Simulation summary

In₃La₉C₂(101̄0) (#164), terminated by a half-occupied layer of LaIn over 2 La
functional: r2SCAN
workfunction: 2.85 eV

Ti₈ON₇(111) (#225), terminated by a half-occupied layer of Ti over ON₃
functional: r2SCAN
workfunction: 3.85 eV

Ru₃Zr₂Sb₂(101̄1) (#160), terminated by Zr over Ru, Sb, Ru, Zr and Ru
functional: r2SCAN
workfunction: 3.09 eV

AlFeMn₂(010) (#47), terminated by Mn over Fe
functional: r2SCAN
workfunction: 3.86 eV

Ni2TiIn (Fm-3m), (111) surface, ending in Ni over In
functional: r2SCAN
workfunction: 3.99 eV

Tc₇U₄Ge₆(110) (#229), terminated by a half-occupied layer of Tc over 2 Ge
functional: r2SCAN
workfunction: 4.30 eV

ordered InSb₀.₂₅As₀.₇₅(111) (#215), terminated by 3 In over In
functional: r2SCAN+rVV10
workfunction: 3.85 eV

Au₃AgSc(001) (#8), terminated by a half-occupied layer of Au over Ag
functional: r2SCAN
workfunction: 4.43 eV

Pd₂₀Y₃P₆(100) (#225), terminated by 4 Pd over 4 Pd and P
functional: r2SCAN
workfunction: 4.68 eV

Fe₂LaSi₂(101) (#139), terminated by Si over Fe
functional: r2SCAN
workfunction: 4.64 eV

TmCuGe (P63/mmc), (10-10) surface, ending in half a plane of Tm over CuGe
functional: r2SCAN
workfunction: 2.56 eV

Mn₂Ge(0001) (#194), terminated by a half-occupied layer of Mn over MnGe and Mn
functional: r2SCAN
workfunction: 3.79 eV

Rh₃Ni₂La(0001) (#191), terminated by LaNi₂ over 3 Rh
functional: r2SCAN
workfunction: 3.78 eV

D88 Zr₅Si₃(101̄1), terminated by Si over Zr
functional: r2SCAN
workfunction: 3.42 eV

skutterudite IrP3 (Im-3), (310) surface, ending in half a plane of Ir over P
functional: r2SCAN
workfunction: 4.66 eV

ScHf2Fe3 (P4/mmm), (100) surface, ending in half a plane of Fe over ScHf2
functional: r2SCAN
workfunction: 3.75 eV